Simulation summary

[r2SCAN+rVV10] Hf(NEtMe)4 adsorbed on bare In0.5Ga0.5As(110), coverage 0.51 per nm², intact (remark: the alloy is an ordered stand-in): net Bader charge on the adsorbate = 0.09 e, vacuum level shift on adsorption = -0.97 eV
[rev-vdW-DF2] atomic H adsorbed on Ir(111) precovered with 2.9 I per nm², 1.03 nm² cell: net Bader charge on the adsorbate = -0.09 e, work function change on adsorption = 0.01 eV, highest harmonic wavenumber of the adsorbate = 2107 cm-1
[rev-vdW-DF2] RuCl2(CO)3 adsorbed on Ru/Si-terminated CsCl-type RuSi(110) precovered with 3.1 N(CH3)2 per nm², 0.97 nm² cell (remark: the surface itself rearranges): net Bader charge on the adsorbate = -1.37 e, work function change on adsorption = 1.14 eV, highest harmonic wavenumber of the adsorbate = 2009 cm-1
[rev-vdW-DF2] Ti(CH3C(CH3)O) adsorbed on Si/Ti-terminated C54-TiSi2(131) (axes a < b < c): net Bader charge on the adsorbate = 0.36 e, work function change on adsorption (one adsorbate per 1.11 nm²) = -0.40 eV, highest harmonic wavenumber of the adsorbate = 3011 cm-1